intermediate complex in the ligand exchange Ta(CH3)3Cl2 + Zn(C2H5)2 → Ta(C2H5)(CH3)2Cl2 + Zn(C2H5)(CH3) in the gas phase, singlet, with both the old and the new bonds, off the path | r2SCAN-D4//ωB97X-D3(BJ) (remark: not checked against measurements) | enthalpy at 298 K with respect to the infinitely separated reactants: 17.7 kJ mol⁻¹
product complex for the gas-phase ligand-exchange reaction InCl3 + GeH4 → InHCl2 + GeH3Cl, singlet | ωB97M-V//ωB97X-D3(BJ) (remark: not checked against measurements) | enthalpy at 298 K with respect to the infinitely separated reactants: -28.0 kJ mol⁻¹
Ga(C2H5)3···CH3C(O)OH reactant complex on the gas-phase protonolysis pathway to Ga(CH3C(O)O)(C2H5)2 + C2H6, singlet | r2SCAN-D4//ωB97X-D3(BJ) (remark: not checked against measurements) | enthalpy at 298 K with respect to the infinitely separated reactants: -63.0 kJ mol⁻¹
In(CH3)3···HN(CH3)2 reactant complex on the gas-phase protonolysis pathway to In(N(CH3)2)(CH3)2 + CH4, singlet | r2SCAN-D4//ωB97X-D3(BJ) (remark: not checked against measurements) | enthalpy at 298 K with respect to the infinitely separated reactants: -77.2 kJ mol⁻¹
product complex (PC) for the abstraction TiBr4(g) + GeH3(g) → TiBr3(g) + GeH3Br(g), doublet | r2SCAN-D4//ωB97X-D3(BJ) (remark: not checked against measurements) | enthalpy at 298 K with respect to the infinitely separated reactants: -54.6 kJ mol⁻¹
reactant complex of the gas-phase ligand exchange Ru(Me-amd)2(CO)2 + AlCl3 → Ru(Me-amd)Cl(CO)2 + Al(Me-amd)Cl2, singlet; Me-amd: N,N'-dimethylacetamidinate | PW6B95-D3(BJ)//ωB97X-D3(BJ) (remark: not checked against measurements) | enthalpy at 298 K with respect to the infinitely separated reactants: -173.3 kJ mol⁻¹
initial complex formed between CoCl2 and H2O2 in the gas phase before protolytic cleavage to Co(OOH)Cl and HCl, quartet | PBE0-D3(BJ)//ωB97X-D3(BJ) (remark: not checked against measurements) | enthalpy at 298 K with respect to the infinitely separated reactants: -73.5 kJ mol⁻¹
product complex of the gas-phase protolysis Sc(Me-amd)Cp2 + CH3OH → Sc(CH3O)Cp2 + HMe-amd, singlet; HMe-amd: N,N'-dimethylacetamidine, Me-amd: N,N'-dimethylacetamidinate | PBE0-D3(BJ)//ωB97X-D3(BJ) (remark: not checked against measurements) | enthalpy at 298 K with respect to the infinitely separated reactants: -82.6 kJ mol⁻¹
intermediate of the gas-phase ligand exchange Ir(cod)Cp + AlH3 → IrH(cod) + AlH2Cp, singlet, with both the old and the new bonds; cod: 1,5-cyclooctadiene | r2SCAN-D4//ωB97X-D3(BJ) (remark: not checked against measurements) | enthalpy at 298 K with respect to the infinitely separated reactants: -89.9 kJ mol⁻¹
the reactant complex of the gas-phase protolysis NiCp2 + CH3C(O)OH → Ni(CH3C(O)O)Cp + CpH, triplet | PW6B95-D3(BJ)//ωB97X-D3(BJ) (remark: not checked against measurements) | enthalpy at 298 K with respect to the infinitely separated reactants: -17.4 kJ mol⁻¹
initial complex formed between Ta(CH3)2Cl3 and HCl in the gas phase before protolytic cleavage to Ta(CH3)Cl4 and CH4, singlet | ωB97M-V//ωB97X-D3(BJ) (remark: not checked against measurements) | enthalpy at 298 K with respect to the infinitely separated reactants: -11.7 kJ mol⁻¹
product complex of the gas-phase silylation Rh(Me-amd)(CO)2 + Si2H6 → Rh(SiH3)(CO)2 + SiH3N(C(CH3)(NCH3))(CH3), singlet; Me-amd: N,N'-dimethylacetamidinate | r2SCAN-D4//ωB97X-D3(BJ) (remark: not checked against measurements) | enthalpy at 298 K with respect to the infinitely separated reactants: -83.8 kJ mol⁻¹